Computed values

| crystal | symmetry | system | theory | remark | solution energy (with zero-point energy from r2SCAN) [eV] |
|---|---|---|---|---|---|
| Al1 Ti1 | P4/mmm, tetragonal | boron trapped by the titanium vacancy, B coordinated by 4 Ti and 8 Al, vacancy formation energy included, B from B2H6 releasing H2, removed Ti referenced to elemental Ti | r²SCAN+rVV10 on rescaled r²SCAN geometries | not checked against measurements; run without spin, though r2SCAN would give the crystal moments; it has a very soft mode at the vacancy, so its vibrations are rough | 1.53 |